Formula  Space group  Method  Compression modulus [GPa]
triclinic Cl2O11Ti3W2  #1  r2SCAN+rVV10  72